compound	symmetry	theory	density of states at the Fermi level [per eV per atom]
Ho5NiSb2	Pnma	r²SCAN+rVV10	0.49
Ca3Y2TaN6	No. 12	r²SCAN	0.56
Sr2AuGe3	Fmmm	r²SCAN	0.13
La3Au2	P4/mbm	r²SCAN	1.06
Y7Zn2Te2	No. 44	r²SCAN	0.68
Ti3V3Au2	No. 155	r²SCAN	0.48
Nd2AuP3	No. 62	r²SCAN	0.089
Zr6Co5Rh	Cmmm	r²SCAN	0.58
Ru2MnGa	No. 123	r²SCAN	0.50
Pd4Cu3Si	No. 139	r²SCAN	0.30
NiPdP	P4/nmm	r²SCAN	0.61
CoPd2Te2	No. 72	r²SCAN	0.39
CaCoSi2	P21/m	r²SCAN	0.31
SrCa3Ni	No. 31	r²SCAN+rVV10	0.59
Zr2Co2Ga	No. 71	r²SCAN	0.67
Nb2Rh3Ir3	Pmmm	r²SCAN	0.39